## BaHgGeS4 (Ama2)
HSE06 results
calculated E_g^dir: 2.99 eV

## SmSbO4 (P21/c)
r2SCAN results
total (electronic + ionic) dielectric constant: 15

## HNiPYb (P4/nmm, No. 129)
PBEsol results
minimum eigenvalue of the electron-phonon resistivity tensor ρ_e-ph at 300 K: 17.21 μΩ cm
resistivity anisotropy ρ_max/ρ_min: 1.76
electron-phonon resistivity at 77 K in the Ziman approximation: 2.71 μΩ cm
temperature coefficient of resistivity (TCR) due to electron-phonon scattering at 300 K: 0.39 % per K
Drude scattering time τ at 300 K: 16.7 fs
PBEsol plasma energy: 3.81 eV

## Be3Br4Po (P1, No. 1)
HSE06 results
calculated E_g^dir: 4.17 eV

## BiGaPd2Zr2 (P-4m2, No. 115)
r2SCAN results
rigidity modulus: 53 GPa
Young's modulus: 140 GPa

## Ba3H2I4 (P2_1/m, No. 11)
r2SCAN+rVV10 results
average volume per atom: 36 Å³ per atom

## rhombohedral BaO3Ti
r2SCAN results
high-frequency dielectric constant ε_∞ (r2SCAN): 5.25
experiment: BaO3Ti (P4mm): electronic permittivity 5.8 (square of refractive index)

## GaRh3O6 (R3)
r2SCAN results
high-frequency dielectric constant ε_∞ (r2SCAN): 10.14